Calculations on a neutral Au vacancy (next to 8 Au, 3 Ti and 1 Zr) in ZrTiAu6 [C2/m] (32-atom cell) with HSE06 yield a density of states within about 0.4 eV of the Fermi level of 0.492 states/eV per atom. With PBEsol+D3(BJ), we obtain for the (100) surface of BaAg2Ge2 [I4/mmm] (9.1 Å film) a work function of 3.68 eV. With rVV10, we obtain for a neutral sulfur monovacancy (V(S)) (site 6 of 7) in ZrSn3S7Se [P1, No. 1] (24 atoms/cell) (remark: doubtful) a net spin moment of the cell of 0.117 μB and a largest spin moment on one atom of 0.022 μB. With r2SCAN, we obtain for Sr2PtI [P21/m, No. 11] a shortest distance between two atoms of 2.956 Å. With Stillinger-Weber (force field), we obtain for ZnCd5Se3Te2S [Pm, No. 6] a transverse speed of sound in a polycrystal of 2.229 km/s and an elastic Debye temperature of 242.6 K. With PBEsol, we obtain for the Nb4Ru5Co(010) surface [C2/m, No. 12] (8.4 Å slab) a density of states within about 0.2 eV of the Fermi level of 1.004 states/eV per atom. With r2SCAN, we obtain for a neutral interstitial hydrogen atom (H(i)) in ScPdCuSn [F-43m, No. 216] (32 atoms/cell) a density of states within about 0.4 eV of the Fermi level of 0.303 states/eV per atom. With HSE06, we obtain for Ti4CoRu5Ir2Al4 [Imm2, No. 44] (middle one of the dopant pairs) (remark: doubtful: it includes the strain energy of another functional's geometry) an interaction energy of the pair (negative for attraction) of 0.142 eV. Calculations on the Ca2Ti2SnO8(110) surface [C2/m, No. 12] (10.5 Å slab) with HSE12s yield a computed band gap of 5.19 eV. Calculations on Mg3Y3Au2Ag [P-62m, No. 189] with MACE-MPA-0 (machine-learned potential) yield a formation energy of -0.57 eV per atom. Calculations on P substituting for Te (site 3 of 6) in MgCd2Zn3Te6 [Pm] (1 in 12) with r2SCAN yield a lattice constant a of 7.626 Å, a lattice constant b of 4.407 Å, a lattice constant c of 10.95 Å, a mean distance from the doped site to its 4 nearest neighbours of 2.400 Å and a change in volume per atom of -2.946 %. Calculations on CsLiSe [P21/m, No. 11] with MGGAC yield a computed band gap of 3.09 eV. With PBEsol, we obtain for the CaScHf2N4(110) surface [Imma, No. 74] (6.9 Å slab) a density of states within about 0.2 eV of the Fermi level of 0.217 states/eV per atom. Calculations on a neutral Zn-on-Hg antisite in Cd2HgZnS4 [I-4] (32-atom cell, from the pure elements) with PET-OMat-S (machine-learned potential) yield a formation energy of -1.28 eV. Calculations on ordered Cd0.5Hg0.5Se0.25Te0.75 [P-4m2, No. 115] with vdW-DF2 yield a bulk modulus of 29 GPa. With HSE06, we obtain for SrGaTaO5 [C2/c, No. 15] a formation energy of -2.80 eV per atom. With PBEsol, we obtain for the Ga2Sn2Bi(100) surface [P4/mbm, No. 127] (8.5 Å slab) a work function of 4.27 eV. With r2SCAN, we obtain for LaGaTeS [Pm] a bulk modulus of 44 GPa. Calculations on the bismuth indate(100) surface [Pna21, No. 33] (6.0 Å slab) with HSE06 yield a computed smallest direct gap of 3.804 eV. With TM, we obtain for a neutral native rhodium interstitial (Rh(i)) in SrRhCoO6 [P312, No. 149] (27-atom cell, μ_i = μ_i(pure element)) (remark: doubtful: it includes the strain energy of another functional's geometry) a formation energy of -2.19 eV. Calculations on the lanthanum sesquiselenide(0001) surface [R-3c, No. 167] (6.5 Å slab) with PBEsol yield a surface energy of 0.69 J/m². Calculations on arsenic substituting for rhodium (As(Rh)) in CrRh3 [Pm-3m, No. 221] (site fraction 1/24) with r2SCAN (remark: doubtful: a reported test of magnetic order or of stability may not show what is said of it) yield a substitution energy of -0.62 eV. Calculations on ordered Cs0.5Rb0.5VN2 [F-43m, No. 216] with BEEF-vdW yield a volume of 18.4 Å³ per atom. Calculations on FrCrSe2 [R-3m, No. 166] with optB86b-vdW+U yield a net magnetic moment of 0.75 μB per atom. Calculations on the Ti2PtNi2(100) surface [P4/mbm, No. 127] (10.1 Å slab) with HSE06 yield a work function of 3.94 eV. With MS0, we obtain for tin substituting for gallium (Sn(Ga)) in CsGaSe2 [C2/c, No. 15] (site fraction 1/8) a computed widest gap near the Fermi level of 1.479 eV and a computed gap between filled and empty levels of 0.000 eV. Calculations on NbRh4Al5 [P4/mmm, No. 123] with PET-MAD-S 1.6 (machine-learned potential) yield a volume of 14.0 Å³ per atom. With LDA, we obtain for the Al2SSe2(110) surface [Imm2, No. 44] (10.8 Å slab) an ionization potential of 6.53 eV. With LDA, we obtain for a neutral Si-on-Ni antisite in YNi2SiP [I4mm] (25-atom cell, from the pure elements) (remark: doubtful: it includes the strain energy of another functional's geometry) a formation energy of 1.82 eV. With PBEsol+DMFT, we obtain for Sr2Ti2As2OF2 [I4/mmm, No. 139] a largest lasting moment of a d shell in the paramagnet of 0.287 μB and a largest instantaneous moment of a d shell of 1.487 μB. With TPSS, we obtain for a neutral tin monovacancy (V(Sn)) (site 2 of 3) in Ca2CoSn8 [P4/mmm, No. 123] (33-atom cell, μ_i = μ_i(pure element)) (remark: doubtful: it includes the strain energy of another functional's geometry) a formation energy of 0.80 eV. Calculations on the (101) surface of Ti2Ge [I4/mcm] (15.6 Å film) with SCAN+rVV10 yield a work function of 3.73 eV.